First-principles data

| Formula | Symmetry | System | Method | Remark | Result |
|---|---|---|---|---|---|
| scheelite-type gadolinium vanadate(001) slab | - | 8.5 Å slab | BEEF-vdW | - | maximum local spin moment 6.760 μ_B |
| RbScHgBr₆ (rubidium scandium mercury bromide) | P312, #149 | (112̄0) surface plane, 10.6 Å slab | PBEsol | - | IP 6.8 eV |
| Ag₂CrO₂ (silver chromium oxide) | P3̄m1, #164 | neutral oxygen vacancy defect, cell size N_atoms = 35 | PBEsol+DMFT | - | largest long-lived d-shell local moment in the paramagnetic state 3.053 μ_B; highest instantaneous on-site magnetic moment of the d electrons 3.216 μ_B |
| W6IrAl | Pm-3 | Hg substituting for Al, 1 in 4 | r2SCAN | - | cell length a 5.006 angstrom; average bond length at the dopant site (12 nearest neighbors) 2.878 angstrom; volumetric strain based on volume per atom 0.986 % |
| intermetallic Co₂PtPd(110) slab | P4/mmm, #123 | 5.6 Å slab | PBEsol+DMFT | - | largest long-lived d-shell local moment in the paramagnetic state 1.916 μ_B; highest instantaneous on-site magnetic moment of the d electrons 2.005 μ_B |
| delafossite copper indium oxide | - | phosphorus-on-indium substitution, 1/7 substitution | r²SCANh | - | calculated largest gap near EF 1.805 eV; calculated energy separation between the highest filled and lowest empty states 1.805 eV |
| zinc telluride (ZnTe) | R3̄m, #166 | two-dimensional structure, 2 monolayers | mTASK | - | hole eff. mass (directional harmonic avg.) 0.264 m_e |
| Pb5S2I6 | C2/m | sheet, 2 layers | rVV10 | - | hole eff. mass (directional harmonic avg.) 1.070 m_e |
| intermetallic Fe₄Co₄Ni₅ | I4/m, #87 | - | MEAM (force field) | - | compression modulus 192 GPa |
| Ba2Rh3IrSn4 | P-4m2 | neutral Rh vacancy (4-fold site), 30-atom cell, from the pure elements | MACE-MPA-0 (machine-learned potential) | - | formation energy E_f 0.7 eV |
| RbH2OF | Pnma | Br substituting for F, 1 in 8 | PBEsol+D3 | doubtful: it includes the strain energy of another functional's geometry | ΔE_sub 2.6 eV |
| TiV₃ZnAlC₂ | Cm, #8 | - | HSE06 | doubtful: it includes the strain energy of another functional's geometry | enthalpy of formation -0.6 eV/atom |
| BeZn₃HgTe₅ (beryllium zinc mercury telluride) | P1, #1 | - | PBEsol | - | volume 28 A^3/atom |
| intermetallic Nb₂CoRuAl | C2/c, #15 | - | optB88-vdW | - | N(E) within ~0.4 eV of EF 0.900 states/eV per atom |
| intermetallic Ba₃Sc₂Bi₄(010) slab | C2/m, #12 | 9.9 Å slab | HSE06 | - | specific surface energy 0.6 J/m2 |
| Sc₆AlN₇ (scandium aluminum nitride) | C2/m, #12 | - | HSE06 | - | calculated largest gap near EF 1.179 eV; calculated energy separation between the highest filled and lowest empty states 1.179 eV |
| ZrVAt₆ | P3̄1m, #162 | neutral zirconium antisite on the astatine site, relative to the pure elements, supercell of 24 atoms | HSE06+D3(BJ) | doubtful: it includes the strain energy of another functional's geometry | formation energy E_f 4.5 eV |
| Y3Ir | Pnma | (100) surface, 10.7 Å film | LDA | - | N(E) within ~0.2 eV of EF 1.371 states/eV per atom |
| intermetallic MoFe₄ | I4/m, #87 | - | MS-B86bl | doubtful | net spin moment 1.7 μ_B/atom |
| intermetallic Sc₂Ir₃Zn(101̄0) slab | P3̄m1, #164 | 11.5 Å slab | HSE06 | - | N(E) within ~0.2 eV of EF 0.363 states/eV per atom |
| Rh7Pt | Fm-3m | Zn substituting for Pt, 1 in 4 | r2SCAN | - | ΔE_sub -0.4 eV |
| cubic CaZrF6 | Fm-3m | - | LDA | doubtful: it includes the strain energy of another functional's geometry | enthalpy of formation -4.0 eV/atom |
| orthorhombic lanthanum tantalate | - | palladium-on-tantalum substitution, 12.5% Pd substitution | r2SCAN | - | total magnetic moment per cell 1 μ_B |
| intermetallic Ir₃Cu₄Al₃(100) slab | P2/m, #10 | 22.5 Å slab | PBEsol | - | electron work function 4.7 eV |